Calculated properties

Task: estimate the DFT (r2SCAN) result for ZnHgBa2N2 (I4/mmm).
Answer: density 7.62 g/cm³, energy above competing phases 541 meV/atom and cohesive energy 2.64 eV/atom